Simulation summary

| Formula | Space group | System | Theory | Remark | Result |
|---|---|---|---|---|---|
| TeSe2 | #166 | 2D slab, layer count 3 | DFT (LDA) | - | conduction band minimum below the vacuum level 5.41 eV |
| CoAuNa2O4 | #38 | (010) slab, 3.6 Å thick film | HISS | not the ground state | calculated Eg 4.40 eV |
| Cd4OF6 | P42/nmc | neutral F vacancy (site 1 of 2), 44-atom cell | DFT-r2SCAN | - | mean outward NN displacement Δr around the defect 0.128 angstrom; maximum displacement of a host atom from its unrelaxed position 0.216 angstrom |
| Al10Ga2As7PSb4 | #8 | - | PET-MAD-S 1.6 (machine-learned potential) | - | volume 24.8 Å^3/atom |
| Ac2S2Te | P-3m1 | - | DFT-HSE06 | - | volume 33.2 Å^3/atom |
| ZnMgSSe | #160 | (11-20) slab, 4.0 Å thick film | HSE06@PBE | - | calculated Eg 4.00 eV |
| TiPtS4 | P-3m1 | - | rVV10 | - | density of states N(E) averaged over approximately EF ± 0.4 eV 0.261 states/eV per atom |
| MoTa5 | #12 | (100) slab, 4.9 Å thick film | r²SCAN+SOC | doubtful: it includes the strain energy of another functional's geometry | surface formation energy 2.79 J m-2 |
| Al2Ga2YLa | #164 | - | DFT-PBEsol | - | single-crystal elastic constant C33 70.62 GPa; single-crystal elastic constant C44 60.21 GPa; Poisson's ratio (Voigt–Reuss–Hill average) 0.213; longitudinal acoustic velocity (polycrystalline average) 5.109 km s⁻¹; polycrystalline transverse sound velocity 3.085 km s⁻¹; Debye temperature derived from elastic moduli 361.4 K |
| PtCuCaGe2 | #119 | - | DFT-r2SCAN | - | lattice parameter a 4.214 angstrom; c-axis length 10.21 angstrom |
| Cr2Zr3N5 | #12 | (100) slab, 4.4 Å thick film | HSE12s | doubtful | work function 4.14 eV |
| ZnMg5O6 | #115 | (110) slab, 7.9 Å thick film | HSEsol | doubtful: it includes the strain energy of another functional's geometry | surface formation energy 1.07 J m-2 |
| Tl2ZnSiTe4 | I-42m | - | r²SCAN+SOC | doubtful: it includes the strain energy of another functional's geometry | formation energy from the elements -0.32 eV/atom |
| In3Ga5P4As4 | Cm | - | B3LYP | doubtful: it includes the strain energy of another functional's geometry | energy of mixing ΔE_mix (reference states: In2PAs and Ga2PAs, both in space group Pmc21) 26.02 meV/atom |
| ZnIrCrTi | #216 | - | MACE-MPA-0 (machine-learned potential) | - | lowest Γ-point phonon frequency excluding acoustic modes (imaginary reported as negative) 164.6 cm⁻¹ |
| MgCu2Zn4 | R-3m | (0001) surface, 6.2 Å film | r²SCAN+D3(BJ)-ATM | - | calculated Eg 0.00 eV |